We ran HSE06@PBE on InGa2N3 (Cm) and found that its theoretical band gap is 1.87 eV.